Calculated properties

- bare Cu(111), reaction [C4H8S]H* + RuO4 → [C4H8S]ORuO2(OH)* at a full inhibitor layer of butanethiol (bound by BuSH → C4H9S* + ½ H2; 6.1 per nm²), 1.48 nm² cell: r2SCAN+rVV10 (remark: not checked against measurements) reaction energy to the adsorbed products, relative to the separated reactants -1.25 eV
- Ru(0001) (clean surface), reaction RuO4 → RuO3* + O* at a full inhibitor layer of acetic acid (bound by AcOH → C2H3O2* + ½ H2; 7.6 per nm²), 1.57 nm² periodic slab model: rev-vdW-DF2//r2SCAN+rVV10 (remark: not checked against measurements; the inhibitors move aside, over an unknown barrier) reaction energy to the adsorbed products, relative to the separated reactants 0.69 eV
- amorphous Si3N4 with 4.3 NH2 and 4.3 NH per nm², reaction Mo(PhEt)2 → Mo(PhEt)* + PhEt (Mo(PhEt)2 = bis(ethylbenzene)molybdenum) at a full inhibitor layer of butanal (bound by butanal → C4H8O*; 0.9 per nm²), 1.16 nm² cell: rev-vdW-DF2//r2SCAN+rVV10 (remark: not checked against measurements; its edge-sharing tetrahedra may be unusually reactive; one patch of a glass that a learned potential made; the separated products may be too high; the slab has a lower form) overall energy change of reaction from isolated reactants to isolated products 1.51 eV
- IrSi(011) surface reaction cyclo[C(CH2CH3)(SiCl2)CHCHCHCH]* → cyclo[C(CH2CH3)(SiCl)CHCHCHCH]* + Cl* (silicon termination, unit cell with b < a < c): rev-vdW-DF2 (remark: not checked against measurements) reaction energy for separately adsorbed reactants and products -0.03 eV
- reaction Ti(N(CH3)2)(NH2)(Cp)* → Ti(N(CH3)2)Cp(NH)* + H* on N/Ti-terminated TiN(100): optB88-vdW//rev-vdW-DF2 (remark: this method puts whole depositions too far uphill) reaction energy for separately adsorbed reactants and products 0.24 eV
- 6-coordinate surface site on α-AlF3(01-12), ligand transfer F* + SiCl4 → Cl* + SiFCl3, which hands Cl to a top Al atom (originally bonded to 6 F; already with 1 Cl in place of as many F), in-plane supercell area: 1.92 nm2: rev-vdW-DF2//r2SCAN+rVV10 (remark: not checked against measurements; the product has a lower form) ΔE_r from isolated reactants to desorbed products 1.49 eV, energy change on desorption of the gaseous product 1.04 eV
- the reaction CH3CO* + O* → CH2CO* + OH* on W(110): RPBE//rev-vdW-DF2 (remark: not checked against measurements) reaction energy for separately adsorbed reactants and products 1.16 eV
- stepped 4H-SiC(000-1) surface with bilayer steps, H-terminated except at the reaction site, reaction SiCl2(g) → SiCl2* (addition to dangling bonds; the Si atom bridges the two sites) at an atom of a step's edge and a top atom bonded to it (bare Si and bare C), 2.62 nm² simulation cell: HSE06-D3(BJ)//r2SCAN+rVV10 (remark: not checked against measurements) reaction energy relative to the separated reactants -2.73 eV
- reaction Ta(N(CH3)2)2* → Ta(N(CH3)2)* + N(CH3)2* on Si-terminated TaSi2(10-12): RPBE//rev-vdW-DF2 (remark: this method puts whole depositions too far uphill) reaction energy for separately adsorbed reactants and products -0.04 eV
- fluorinated monoclinic HfO2(-111), with 18.3 F per nm², ligand transfer F* + NbCl5 → Cl* + NbFCl4, which hands Cl to a top Hf atom (originally bonded to 5 F and 3 O), 1.31 nm² cell: r2SCAN+rVV10 (remark: not checked against measurements; the product has a lower form; the starting site has a lower form; the surface is metastable, as it has a lower form) ΔE_r from isolated reactants to desorbed products 0.65 eV, energy change on desorption of the gaseous product 1.54 eV
- the reaction Al(N(CH3)2)(Cp)* → Al(Cp)* + N(CH3)2* on Al-terminated Al3Ti(110): optB88-vdW//rev-vdW-DF2 (remark: this method puts whole depositions too far uphill) reaction energy for separately adsorbed reactants and products 0.25 eV
- reaction TiBr4* + Si* → TiBr3* + SiBr* on Si-terminated TiSi(210) (axes b < c < a): optB88-vdW//rev-vdW-DF2 (remark: this method puts whole depositions too far uphill) reaction energy for separately adsorbed reactants and products -0.05 eV
- a-LaAlO3, reaction La-O + NH3 → La-NH2 + H-O of one molecule with one La-O bond, attack at the La of one LaO7 unit, on a typical 2.33 Å bond whose leaving O is linked to 1 Al and 2 La at 98° and 131° to it: PBE0-D3(BJ) on r2SCAN+rVV10 geometries (remark: the same calculation in r2SCAN+rVV10 missed its lab check on reaction energies; a learned potential made the glass; other bonds change too; the search is unsure in glasses with a metal) overall reaction energy from the free gas molecule and guest-free glass to the product (negative if downhill) 1.23 eV
- amorphous Al2O3 with 7.2 OH/nm², reaction O-H* + AlMe2(OiPr) → O-AlMe2* + iPrOH (AlMe2(OiPr) = isopropoxodimethylaluminium), 1.11 nm² periodic slab model: optB88-vdW//r2SCAN+rVV10 (remark: not checked against measurements; includes a surface proton's move; one patch of a glass that a learned potential made; the slab has a lower form) reaction energy to the adsorbed products, relative to the separated reactants -2.42 eV, overall energy change of reaction from isolated reactants to isolated products -1.71 eV, gaseous product desorption energy 0.71 eV
- amorphous SiO2 with a surface Si-CH3 density of 4.1 nm⁻², etch step (*O)3Si(CH3) + H2O(g) → (*O)2Si(CH3)(OH) + *OH (H2O breaking the Si-O back bond), Si site, reactant r(Si-O) = 1.62, 1.64, 1.67 Å and r(Si-C) = 1.85 Å, rupture of the 1.62 Å bond, A_cell = 1.45 nm²: RPBE//r2SCAN+rVV10 (remark: not checked against measurements; may include the release of crowding strain; one patch of a glass that a learned potential made; one site of one small amorphous model) reaction energy from separated reactants to product 0.47 eV
- amorphous Hf2Si2O5N2, reaction Hf-O + HF → Hf-F + H-O of one molecule with one Hf-O bond, at one 1.96 Å bond picked for a low product, with the attacked Hf bonded to 6 O, and the leaving O to 2 Hf at an angle of 147° to the bond: PBE0-D3(BJ) on r2SCAN+rVV10 geometries (remark: the same calculation in r2SCAN+rVV10 missed its lab check on reaction energies; a learned potential made the glass; other bonds change too; the search is unsure in glasses with a metal; the molecule splits at another bond first; the attacked bond doesn't fully break) overall reaction energy from the free gas molecule and guest-free glass to the product (negative if downhill) -2.46 eV
- reaction AlH2(EtCp)* → AlH(EtCp)* + H* on Al/Co-terminated CoAl(110): r2SCAN+rVV10//rev-vdW-DF2 (remark: this method puts whole depositions too far uphill; the slab's lower magnetic state isn't used) reaction energy for separately adsorbed reactants and products -0.01 eV
- 2×1-reconstructed clean Ge(001), reaction 2 Bi (top layer) → Bi2(g) + a dimer vacancy (desorption of a group V dimer) at the two atoms of one dimer (bare Bi and bare Bi), 2.56 nm² simulation cell: HSE06-D3(BJ)//r2SCAN+rVV10 (remark: not checked against measurements; its electronic state is in doubt) energy change of reaction, final state = separated products 5.94 eV
- bare Ge(100), with buckled dimers (p(2×2)), reaction PH3 → PH2* + H*, 1.28 nm² cell: rev-vdW-DF2//r2SCAN+rVV10 (remark: not checked against measurements) reaction energy to the adsorbed products, relative to the separated reactants -1.03 eV
- reaction Mo((CH3)3CN)2Cl2* + Zn* → Mo((CH3)3CN)2Cl* + ZnCl* on Mo(110): r2SCAN+rVV10//rev-vdW-DF2 (remark: this method puts whole depositions too far uphill) reaction energy for separately adsorbed reactants and products 0.46 eV
- the reaction chain-C6* → CCCC* + C2* on Si-terminated tetragonal WSi2(112), chain-C6: a chain of bare carbon atoms: optB88-vdW//rev-vdW-DF2 (remark: not checked against measurements) reaction energy for separately adsorbed reactants and products 1.29 eV
- a-Si2N2O, reaction Si-O + HCl → Si-Cl + H-O of one molecule with one Si-O bond, one typical bond, r = 1.6 Å, θ(Si–O–Si) = 145°, nearest neighbors of attacked Si: 3 O and 1 N, of leaving O: 2 Si: r2SCAN on r2SCAN+rVV10 geometries (remark: the same calculation in r2SCAN+rVV10 missed its lab check on reaction energies; a learned potential made the glass; other bonds change too; the attacked bond doesn't fully break) overall reaction energy from the free gas molecule and guest-free glass to the product (negative if downhill) 1.99 eV
- elementary step acac* + N2H4* -> Hacac* + NH2NH* on the Rh(211) surface, Hacac: acetylacetone (enol), acac: acetylacetonate: optB88-vdW//rev-vdW-DF2 (remark: not checked against measurements) reaction energy for separately adsorbed reactants and products -0.06 eV
- amorphous MoO3, OH coverage 4.1 nm⁻² (native MoOx model), reaction Ru(tmm)(CO)3 → Ru(tmm)(CO)2* + CO (Ru(tmm)(CO)3 = tricarbonyl(trimethylenemethane)ruthenium) at a full inhibitor layer of acetic acid (bound by AcOH + OH* → C2H3O2* + H2O; 4.1 per nm²), less one molecule per cell,, 1.46 nm² periodic slab model: r2SCAN+rVV10 (remark: not checked against measurements; a structure isn't fully relaxed; one patch of a glass that a learned potential made; the reference layer relaxed to a lower form) reaction energy to the adsorbed products, relative to the separated reactants 0.58 eV
- CH3NH2(a) → CH2NH2(a) + H(a) on the Si-terminated (112) face of the tetragonal polymorph of MoSi2: r2SCAN+rVV10//rev-vdW-DF2 (remark: not checked against measurements) reaction energy for separately adsorbed reactants and products 0.03 eV
- dissociation of adsorbed CH3Cl into CH3* and Cl* on Si-terminated Mo3Si(110): optB88-vdW//rev-vdW-DF2 (remark: not checked against measurements) reaction energy for separately adsorbed reactants and products -1.24 eV
- cyclo[CH(SiH3)CHCHCHCH](ads) → cyclo[CH(SiH2)CHCHCHCH](ads) + H(ads) on the Si-terminated (111) surface of C54-TiSi2: optB88-vdW//rev-vdW-DF2 (remark: not checked against measurements) reaction energy for separately adsorbed reactants and products -0.29 eV
- otherwise adsorbate-free Al0.25Ga0.75N(10-10) surface, reaction Mg(C5H5)2(g) + NH2* → NH(MgC5H5)* + C5H6(g) (exchange with a surface group; the two bonds swap partners) at a surface Ga atom, neighbouring N site occupied by H, cell area 1.29 nm²: rev-vdW-DF2//r2SCAN+rVV10 (remark: not checked against measurements; one random arrangement of the alloy) reaction energy after desorption of the gaseous product, relative to the separated reactants -1.78 eV, reaction energy from separated reactants to adsorbed products, before desorption -2.30 eV, ΔE_des of the gaseous product 0.51 eV
- amorphous Si44N62H26 (a model of SiN:H at 20 at.% H concentration), reaction Si-H + H2 → Si-H + H2 of one molecule with one Si-H bond, one typical 1.47 Å Si–H bond, bonded neighbours: 1 H and 3 N for the target Si, 1 Si for the outgoing H: rev-vdW-DF2 on r2SCAN+rVV10 geometries (remark: the same calculation in r2SCAN+rVV10 missed its lab check on reaction energies; the glass is a bond-switching model; an exchange, so it measures only a rearrangement of the glass) reaction energy ΔE (from the isolated molecule and bare glass, byproduct released as gas, negative if favorable) 0.00 eV
- breakdown of CHCHCHCHCHCHCCH already adsorbed on Al-terminated θ-CuAl2(001) into co-products CHCHCHCHCCH* and C2H2*: optB88-vdW//rev-vdW-DF2 (remark: not checked against measurements) reaction energy for separately adsorbed reactants and products 0.14 eV
- CH3CH2C(O)CHCHCHCH(ads) → CH3CHC(O)CHCHCHCH(ads) + H(ads) on the Ir(111) surface: RPBE//rev-vdW-DF2 (remark: not checked against measurements) reaction energy for separately adsorbed reactants and products -0.01 eV
- amorphous SiOCN with 11% H (modelled as Si40O40N18C10H14), reaction Si-N + H2O → Si-OH + H-N of one molecule with one Si-N bond, at one 1.76 Å bond picked as typical, with the attacked Si bonded to 2 O and 2 N, and the leaving N to 3 Si at angles of 119° and 124° to the bond: r2SCAN+rVV10 (remark: this method missed its lab check on reaction energies; the glass is a bond-switching model; includes a lasting rearrangement of the glass) overall reaction energy from the free gas molecule and guest-free glass to the product (negative if downhill) 0.31 eV